When an O vacancy with added 2 H near the interface of SiO2 on Si(001) (model 3) (5.6 Å from interface 1 on the amorphous SiO2 side) is calculated with TASK (remark: one site in one model; one charge is only metastable; the passivant doesn't stay bonded at the defect; includes a wider rearrangement of the stack; its rebonding leaves an atom further out short of a bond; the defect moves or rebonds away from this site; the same calculation in HSE06 missed its lab check), the transition level above valence band of Si (+4/0) is -1.90 eV.

When an O vacancy with added 2 H near the interface of Al-doped HfO2/SiO2 on Si(001) (0.5 Å into the amorphous SiO2 from interface 2, the first interface of SiO2 with HfO2) is calculated with HSE06 hybrid DFT (remark: one site in one model; one charge is only metastable; the passivant doesn't stay bonded at the defect; this method missed its lab check), the transition level above valence band of Si (+2/0) is -0.36 eV.

When a V_O carrying 2 extra H atoms near the Si4O5N2/Si(001) heterointerface (1.5 Å from interface 1 on the amorphous Si4O5N2 side) is calculated with HISS (remark: one site in one model; one charge is only metastable; its depth differs with its charge; the same calculation in HSE06 missed its lab check), the transition level above valence band of Si (+1/0) is -1.33 eV.